First-principles data

Ta2Te (space group P4/nmm), along: 0 0 1 by r²SCAN+D4 → ideal tensile strength 1.9 GPa, tensile strain at the peak stress 8 %
cubic zirconium nitride, along: 1 0 0 by r²SCAN → ideal tensile strength 29.9 GPa, tensile strain at the peak stress 12 %
Sn6HfTe8 (space group R-3), along: 0 0 1 by r²SCAN+rVV10 → ideal tensile strength 1.3 GPa, tensile strain at the peak stress 16 %